We ran DFT (r2SCAN) on the 193Ir Mössbauer parameters of monoclinic CoIrSb6 (No. 12) and found that its isomer shift against Ir metal (Ir) is -0.36 mm/s.
We ran DFT (r2SCAN) on the 121Sb Mössbauer parameters of monoclinic AuSbSe (No. 6) and found that its mean isomer shift against InSb is -3.42 mm/s.
We ran DFT (r2SCAN) on tetragonal Cu3Ag4 (No. 139) and found that its plasma frequency is 8.22 eV, its rms Fermi velocity is 11.9 ×10⁵ m/s, its resistivity times mean free path is 8.93 ×10⁻¹⁶ Ω m², its lowest plasma frequency is 8.20 eV, its highest plasma frequency is 8.27 eV and its resistivity times mean free path along best axis is 8.69 ×10⁻¹⁶ Ω m².
We ran DFT (r2SCAN) on orthorhombic SrTb2S4 (No. 62) and found that its mean Bader charge (Sr) is 1.56 e, its mean Bader charge (Tb) is 1.97 e and its mean Bader charge (S) is -1.38 e.
When orthorhombic Ca6In5Bi (No. 65) is calculated with DFT (r2SCAN), the states at Fermi level with spin-orbit coupling is 0.34 per eV per atom.
We ran DFT (r2SCAN) on trigonal AgPtPuO6 (No. 163) and found that its energy above hull is 120 meV/atom, its cohesive energy is 4.54 eV/atom, its density is 8.80 g/cm³ and its formation energy with spin-orbit coupling is -1.411 eV/atom.
When tetragonal Na2RhF6 (No. 136) is calculated with hybrid DFT (HSE06), the sizes of the largest moments within atomic spheres (Rh) is 0.62 μB.
When monoclinic C7H3NO4Pb (No. 14) is calculated with hybrid DFT (HSE06), the calculated least direct gap is 4.26 eV, the calculated band gap with spin-orbit coupling is 4.06 eV and the calculated least direct gap with spin-orbit coupling is 4.22 eV.
When RuIr3Ga4 (Pmmm) is calculated with DFT (r2SCAN), the mean Bader basin volume (Ru) is 16.0 Å³, the mean Bader basin volume (Ir) is 18.0 Å³ and the mean Bader basin volume (Ga) is 9.9 Å³.
We ran r2SCAN+rVV10 on triclinic RbCdGeP2 (No. 2) and found that its energy above hull is 0.0 meV/atom, its cohesive energy is 3.02 eV/atom and its density is 4.32 g/cm³.
We ran DFT (r2SCAN) on tetragonal SrRhPF (No. 129) and found that its volume is 18 Å³ per atom.
We ran r2SCAN+rVV10 shifted to the HSE06 gap on monoclinic SrPuO2(TeO3)2 (No. 12) and found that its refractive index at long wavelengths is 2.00, its electronic permittivity is 4.00, its refractive index at 589 nm is 2.06, its birefringence at long wavelengths is 0.199, its birefringence at 589 nm is 0.199 and its Abbe number is 20.
When rhombohedral sodium manganese trifluoride (NaMnF3) (No. 161) is calculated with r2SCAN+U, the distance to the next valence band of its spin is 0.00 eV.
When NaSr2LaTi4O12 (P-42m) is calculated with hybrid DFT (HSE06), the calculated band gap is 3.4 eV.
We ran r2SCAN+U on tavorite-type lithium nickel fluorosulfate and found that its distance to the next valence band of its spin is 0.01 eV.
We ran r2SCAN+U shifted to the HSE06 gap on triclinic lithium nickel borate (LiNiBO3) (No. 2) and found that its refractive index at 589 nm (at 54° from c) is 1.72, its refractive index at 589 nm (at 15° from b) is 1.78 and its refractive index at 589 nm (at 32° from a) is 1.80.